Compound	Space group	System	Method	Remark	Result	experimental value
CaSi	-	(001) film, about 8 Å thick	r2SCAN+D3(BJ)	-	electronic DOS in a window of about ±0.2 eV centered on the Fermi energy 0.438 states/eV per atom	-
L12 Ni₃Fe	Pm3̄m	(111)-oriented surface, 6.0 Å film	GGA-PBE	-	electronic DOS in a window of about ±0.2 eV centered on the Fermi energy 0.957 states/eV per atom; largest local magnetic moment (spin contribution) 2.927 μB	-
TaNbN	P3m1	(112̄0)-oriented surface, 6.2 Å film	GGA-PBEsol	-	electronic DOS in a window of about ±0.2 eV centered on the Fermi energy 0.725 states/eV per atom	-
fluorite-type CoSi₂	Fm3̄m	(111)-oriented surface, 6.2 Å film	GGA-PBE	-	electronic DOS in a window of about ±0.2 eV centered on the Fermi energy 0.569 states/eV per atom	-
MgAl	R3̄m	(101̄0)-oriented surface, 4.4 Å film	GGA-PBEsol	-	electronic DOS in a window of about ±0.2 eV centered on the Fermi energy 0.420 states/eV per atom	-
Nb₂CN	Imm2	(100)-oriented surface, 7.5 Å film	GGA-PBE	doubtful: the average over energy may be far from the value at the Fermi level itself, and can even change the other way	electronic DOS in a window of about ±0.2 eV centered on the Fermi energy 0.722 states/eV per atom	-
fluorite-type Al₂Cu	-	-	PBEsol+D3(BJ)	-	electronic DOS in a window of about ±0.2 eV centered on the Fermi energy 0.272 states/eV per atom; average v_F 11.83 10⁵ m/s	-
TiTaGe₂	Amm2	-	GGA-PBE	-	electronic DOS in a window of about ±0.2 eV centered on the Fermi energy 0.461 states/eV per atom; average v_F 5.904 10⁵ m/s	-
half-Heusler MgPtSb	F-43m	-	GGA-PBEsol	-	electronic DOS in a window of about ±0.2 eV centered on the Fermi energy 0.424 states/eV per atom; average v_F 7.873 10⁵ m/s	-
SrSnP	-	slab cut parallel to the (001) plane, about 9 Å thick (on the ordered crystal's own axes), with Si for the outermost Sn	GGA-PBEsol	-	electronic DOS in a window of about ±0.2 eV centered on the Fermi energy 0.537 states/eV per atom	-
LiZn	-	slab cut parallel to the (111) plane, about 14 Å thick, with Al for the outermost Zn	LDA (VWN)	-	electronic DOS in a window of about ±0.2 eV centered on the Fermi energy 0.341 states/eV per atom	-
In	-	slab cut parallel to the (111) plane, about 10 Å thick, with Pb for the outermost In	r2SCAN meta-GGA	doubtful	electronic DOS in a window of about ±0.2 eV centered on the Fermi energy 0.405 states/eV per atom	-
Ni₂MnGa	I4/mmm	-	r2SCAN meta-GGA	-	electronic DOS in a window of about ±0.2 eV centered on the Fermi energy 0.377 states/eV per atom; average v_F 6.272 10⁵ m/s; spin polarization near the Fermi level 1.61 %; largest local magnetic moment (spin contribution) 3.587 μB	Ni2MnGa (Fm-3m): ordered moment = 3.05 μB (for Mn, 220 K, powder neutron diffraction)
PdPt3	Pm-3m	(111) surface, 6.9 Å film	DFT-LDA	doubtful	electronic DOS in a window of about ±0.2 eV centered on the Fermi energy 2.214 states/eV per atom	-
FeI₂	P3̄m1	two-dimensional crystal, 4 layers	rev-vdW-DF2	not the ground state	electronic DOS in a window of about ±0.2 eV centered on the Fermi energy 1.105 states/eV per atom; spin polarization near the Fermi level -96.73 %; largest local magnetic moment (spin contribution) 3.361 μB	-
Hf₂Zr₂N₃	R3m	-	r2SCAN+rVV10	-	electronic DOS in a window of about ±0.2 eV centered on the Fermi energy 0.618 states/eV per atom	-
rutile VO₂	P4₂/mnm	-	WC	-	electronic DOS in a window of about ±0.2 eV centered on the Fermi energy 0.512 states/eV per atom; spin polarization near the Fermi level 92.28 %; largest local magnetic moment (spin contribution) 1.005 μB	-
AgPdAl₂	Fm3̄m	(110)-oriented surface, 11.1 Å film	GGA-PBE	-	electronic DOS in a window of about ±0.2 eV centered on the Fermi energy 0.283 states/eV per atom	-
GeSi4C	P3m1	(11-20) surface, 5.5 Å film	GGA-PBE	-	electronic DOS in a window of about ±0.2 eV centered on the Fermi energy 0.303 states/eV per atom	-
TiGeSi	C2/c	(001)-oriented surface, 4.4 Å film	GGA-PBEsol	-	electronic DOS in a window of about ±0.2 eV centered on the Fermi energy 0.764 states/eV per atom	-
2H-TaS₂	-	two-dimensional crystal, 2 layers	LDA (VWN)	-	electronic DOS in a window of about ±0.2 eV centered on the Fermi energy 0.745 states/eV per atom	-
ordered TiSi₀.₅Ge₀.₅	P6̄m2	-	GGA-PBEsol	doubtful	electronic DOS in a window of about ±0.2 eV centered on the Fermi energy 0.493 states/eV per atom	-
alpha-SnO	-	-	rVV10	-	electronic DOS in a window of about ±0.2 eV centered on the Fermi energy 0.035 states/eV per atom	-
Fe₃Ni₂	-	slab cut parallel to the (001) plane, about 13 Å thick ({100} on the underlying tetragonal axes), with Pt for the outermost Ni	GGA-PBEsol	-	electronic DOS in a window of about ±0.2 eV centered on the Fermi energy 0.856 states/eV per atom; spin polarization near the Fermi level -38.56 %; largest local magnetic moment (spin contribution) 2.734 μB	-